Computed values

When Ti2PoO6 (P-31m, trigonal) is calculated with r²SCAN+rVV10, the lowest optical vibration is 46 cm⁻¹, the lowest polar vibration is 74 cm⁻¹ and the width of negative permittivity between 30 and 330 cm⁻¹ is 131 cm⁻¹. We ran r²SCAN+rVV10 on LiSi(HF2)F4 (C2/c, monoclinic) and found that its net moment is 0.00 μB/atom.